First-principles data

transition-state theory on optB88-vdW//r²SCAN+rVV10 gives the reaction MoCl5 → MoCl4* + Cl* (opening one of the surface's Si-O bonds) on OCH₃-terminated α-cristobalite SiO₂(101) (4.9 OCH₃/nm²) (A = 1.63 nm², P = 10 Pa) (remark: r2SCAN+rVV10 missed its lab check on sticking probabilities; a lower path may exist; the product can fall back, so it assumes a further step that takes 1 s; with estimated vibrations) a log10(r_net / s⁻¹) per site at 150 °C, competing reactions neglected of -27.7, a log10(r_net / s⁻¹) per site at 250 °C, competing reactions neglected of -25.1, a log10(r_net / s⁻¹) per site at 350 °C, competing reactions neglected of -23.5 and a log10(r_net / s⁻¹) per site at 450 °C, competing reactions neglected of -22.4.
HSE06-D3(BJ)//r²SCAN+rVV10 predicts that the reaction O-H* + Ru(tmm)(CO)3 → O-Ru(CO)3(tmm·H)* (Ru(tmm)(CO)3 = tricarbonyl(trimethylenemethane)ruthenium) at a full inhibitor layer of aniline (bound by aniline + OH* → C6H6N* + H2O; 3.6 per nm²) on wurtzite CoO(0001) with 5.7 bridging OH per nm² (a model of cobalt's native oxide) (1.40 nm² cell) (remark: not checked against measurements; from a constrained structure, not a true saddle; the true top may be higher) has a transition-state level, with the zero of energy at the separated reactants of 2.51 eV, a surface reaction barrier starting from the adsorbed state of 3.20 eV and a ΔE_TS, inhibited minus uninhibited surface, each at its best site of 2.14 eV.
transition-state theory on r²SCAN+rVV10 gives the reaction MoH(C5H5)2* + H2 → MoH2(C5H5)2* + H* (with that H on an atom that held the fragment) on TiN(111), with a full layer of O in the places of the next N, and H on one O in three, carrying the product of O-H* + MoCp2H2 → O-MoH(C5H5)2* + H2 (A = 0.93 nm², P = 10 Pa) (remark: not checked against measurements; a structure isn't fully relaxed; the precursor's own reaction is doubtful; the reference surface relaxed to a lower form) an Arrhenius activation energy of the reaction from the adsorbed state at 250 °C of 0.98 eV, a log₁₀ of the Arrhenius prefactor for the surface reaction starting from the adsorbed state, in s⁻¹, at 250 °C of 11.1, a log10 k_fwd (k_fwd in s⁻¹, adsorbed reactant) at 250 °C of 1.7 and a log10 of the reaction probability at 250 °C of -11.3.
transition-state theory on r²SCAN+rVV10 gives HfCl4 adsorbed on a full inhibitor layer of butanethiol (bound by BuSH → C4H9S* + ½ H2; 5.7 per nm²) on Ru(0001)-(2×2)-O (0.25 ML, hcp sites) (A = 1.76 nm², P = 10 Pa) (remark: not checked against measurements; with estimated vibrations) a log10(equilibrium coverage) of the molecularly adsorbed species at 250 °C, as a fraction of sites and with reactions neglected of -10.0.
r²SCAN+rVV10 gives (cyclopentadienyl)tris(dimethylamido)hafnium adsorbed on a full inhibitor layer of (dimethylamino)dimethyl(octyl)silane (bound by SiMe2(nOct)(NMe2) → SiC12H28N* + ½ H2; 1.3 per nm²) on clean (111) facet of Cu (1.48 nm² of surface per supercell) (remark: not checked against measurements) a molecular E_ads, negative for exothermic adsorption of -0.77 eV.
transition-state theory on r²SCAN+rVV10 predicts that the reaction Ru(acac)2(CO)2 → Ru(acac)2(CO)* + CO (Ru(acac)2(CO)2 = bis(acetylacetonato)dicarbonylruthenium) on amorphous TiO₂ with 4.1 OH per 100 Å² of surface (A = 1.46 nm², P = 10 Pa) (remark: this method missed its lab check on sticking probabilities; a lower, reacted state exists; one patch of a glass that a learned potential made; with estimated vibrations) has an Arrhenius activation energy of the reaction from the adsorbed state at 250 °C of 1.54 eV, a log₁₀ of the Arrhenius prefactor for the surface reaction starting from the adsorbed state, in s⁻¹, at 250 °C of 13.3, a log10 k_fwd (k_fwd in s⁻¹, adsorbed reactant) at 250 °C of -1.5, a log10(k_rev/s⁻¹) at 250 °C of 5.3 and a log10 of the reaction probability at 250 °C of -10.3.
transition-state theory on rev-vdW-DF2//r²SCAN+rVV10 gives the reaction [C5H5N]* + Ru(tmm)(CO)3 → [C5H5N]Ru(tmm)(CO)2* + CO (Ru(tmm)(CO)3 = tricarbonyl(trimethylenemethane)ruthenium) at a full inhibitor layer of pyridine (bound by pyridine → pyridine*; 1.9 per nm²), less one molecule per cell, on disordered RuO₂ on Ru(0001) with an OH density of 3.8 nm⁻² (ruthenium native-oxide model) (A = 1.57 nm², P = 10 Pa) (remark: not checked against measurements; a product has no bond to the surface, and might desorb; from a constrained structure, not a true saddle; its electronic state is in doubt; one patch of a glass that a learned potential made; other bonds change too; with estimated vibrations) a log10(r_net / s⁻¹) per site at 150 °C, competing reactions neglected of -23.7, a log10(r_net / s⁻¹) per site at 250 °C, competing reactions neglected of -19.4 and a log10(r_net / s⁻¹) per site at 350 °C, competing reactions neglected of -16.5.
transition-state theory on ωB97M-V//r²SCAN+rVV10 predicts that H2 adsorbed on a full inhibitor layer of butyltrihydroxysilane (bound by Si(nBu)(OH)3 + NH2* → SiC4H11O3* + NH3; 3.4 per nm²) on amorphous Si3N4 with 4.3 NH2 and 4.3 NH per nm² (1.16 nm² cell, gas at 10 Pa) (remark: r2SCAN+rVV10 missed its lab check on layers' densities and losses; one patch of a glass that a learned potential made; the slab has a lower form) has a log10(equilibrium coverage) of the molecularly adsorbed species at 250 °C, as a fraction of sites and with reactions neglected of -8.5.
transition-state theory on rev-vdW-DF2//r²SCAN+rVV10 gives the reaction [C2H2N3]* + HfCp(NMe2)3 → NMe2* + [C2H2N3]Hf(C5H5)(NMe2)2* (HfCp(NMe2)3 = (cyclopentadienyl)tris(dimethylamido)hafnium) at a full inhibitor layer of 1,2,4-triazole (bound by triazole + OH* → C2H2N3* + H2O; 4.2 per nm²) on amorphous HfO₂ with 6.7 OH per 100 Å² of surface (A = 1.19 nm², P = 10 Pa) (remark: not checked against measurements; an unconfirmed saddle; one patch of a glass that a learned potential made; the product can fall back, so it assumes a further step that takes 1 s; with estimated vibrations) a log10(r_net / s⁻¹) per site at 150 °C, competing reactions neglected of -22.7, a log10(r_net / s⁻¹) per site at 250 °C, competing reactions neglected of -19.7 and a log10(r_net / s⁻¹) per site at 350 °C, competing reactions neglected of -18.0.
optB88-vdW//r²SCAN+rVV10 gives the reaction Ru(tmm)(CO)3 → Ru(tmm)(CO)2* + CO (Ru(tmm)(CO)3 = tricarbonyl(trimethylenemethane)ruthenium) at a full inhibitor layer of (dimethylamino)trimethylsilane (bound by SiMe3(NMe2) + H* → SiC3H9* + C2H7N; 2.7 per nm²) on a-MoO₃ with 4.1 OH/nm² (Mo native oxide model) (1.46 nm² of surface per supercell) (remark: not checked against measurements; one patch of a glass that a learned potential made) a ΔE_TS, inhibited minus uninhibited surface, each at its best site of 0.80 eV.
transition-state theory on optB88-vdW//r²SCAN+rVV10 predicts that the reaction Ge-H* + MoOCl4 → Ge-MoOCl3* + HCl on H-terminated Ge(100)-(2×1), one H per surface dimer atom (A = 1.28 nm², P = 10 Pa) (remark: r2SCAN+rVV10 missed its lab check on sticking probabilities; an electron probably moves on adsorption; the path was followed in a higher electronic state; with estimated vibrations) has a log10(r_net / s⁻¹) per site at 150 °C, competing reactions neglected of 0.3, a log10(r_net / s⁻¹) per site at 250 °C, competing reactions neglected of 0.5, a log10(r_net / s⁻¹) per site at 350 °C, competing reactions neglected of 0.4 and a log10(r_net / s⁻¹) per site at 450 °C, competing reactions neglected of 0.4.
ωB97M-V//r²SCAN+rVV10 predicts that the reaction O-H* + ZnEt2 → O-ZnEt* + C2H6 (ZnEt2 = diethylzinc) at a full inhibitor layer of aniline (bound by aniline + OH* → C6H6N* + H2O; 4.5 per nm²), less one molecule per cell, on amorphous Al₂O₃ with 7.2 OH per 100 Å² of surface (1.11 nm² of surface per supercell) (remark: not checked against measurements; crowded by its periodic images; one patch of a glass that a learned potential made; the slab has a lower form) has a surface reaction barrier starting from the adsorbed state of 0.92 eV.
r²SCAN+rVV10 predicts that the reaction Ru(tmm)(CO)3 → RuC7H6O3* (in which the surface's O-H bond parts; Ru(tmm)(CO)3 = tricarbonyl(trimethylenemethane)ruthenium) at a full inhibitor layer of (dimethylamino)trimethylsilane (bound by SiMe3(NMe2) + H* → SiC3H9* + C2H7N; 2.8 per nm²) on hydroxylated wurtzite ZnO(0001), with 5.6 bridging OH per nm² (1.44 nm² cell) (remark: the polar slab has an unscreened field) has a C–O distance of the forming or breaking bond in the activated complex of 1.91 Å and an O–H distance of the forming or breaking bond in the activated complex of 0.97 Å.
r²SCAN+rVV10 predicts that the reaction Hf(NMe2)4 → C8H23HfN4* + H* (by C-H scission; Hf(NMe2)4 = tetrakis(dimethylamido)hafnium) at a full inhibitor layer of aniline (bound by aniline → C6H6N* + ½ H2; 3.4 per nm²), less one molecule per cell, on bare WC(0001), W-terminated (0.88 nm² of surface per supercell) (remark: the layer has a lower form) has a Bader charge on the reacting W atom in the transition state of 1.00 e, a Bader charge on the reacting C atom in the transition state of 0.17 e and a Bader charge on the reacting H atom in the transition state of -0.22 e.
transition-state theory on optB88-vdW//r²SCAN+rVV10 gives the reaction C3H9Si* + H2 → C3H10Si + H* at a full inhibitor layer of (diethylamino)trimethylsilane (bound by SiMe3(NEt2) → C4H10N* + SiC3H9*; 1.3 per nm²) on bare Mo(110) (1.54 nm² cell, gas at 10 Pa) (remark: r2SCAN+rVV10 missed its lab check on layers' densities and losses; a barrierless path may exist; a lower path may exist; the adsorbed product is no minimum; the saddle may be that of another motion) a log10(r_net / s⁻¹) per site at 150 °C, competing reactions neglected of -4.7, a log10(r_net / s⁻¹) per site at 250 °C, competing reactions neglected of -3.2, a log10(r_net / s⁻¹) per site at 350 °C, competing reactions neglected of -2.2 and a log10(r_net / s⁻¹) per site at 450 °C, competing reactions neglected of -1.5.
transition-state theory on rev-vdW-DF2//r²SCAN+rVV10 gives WCl5 adsorbed on a full inhibitor layer of butanethiol (bound by BuSH → C4H9S* + ½ H2; 6.1 per nm²) on bare W(110) (1.48 nm² cell, gas at 10 Pa) (remark: not checked against measurements; the adsorbed precursor is ionized, so this holds only at about one per cell; with estimated vibrations) a log10(equilibrium coverage) of the molecularly adsorbed species at 400 °C, as a fraction of sites and with reactions neglected of -6.6.